{"compound": "ZrTi3B8", "space_group": "P6/mmm, #191", "method": "DFT-r2SCAN", "G-modulus [GPa]": 259, "E [GPa]": 580}
{"compound": "MgZnSc6Ti8N16", "space_group": "Pmm2, #25", "system": "(1 0 1) surface plane", "method": "DFT-r2SCAN", "surface energy γ [J m⁻²]": 1.34}